Ti2Rh5Si (space group Pbam), neutral Rh-on-Si antisite, 32-atom cell by HSE06 => average DOS within approximately ±0.4 eV of the Fermi level 0.376 states/eV per atom
CaPdNiAl5 (space group Imm2) by HSE06 => average DOS within approximately ±0.4 eV of the Fermi level 0.277 states/eV per atom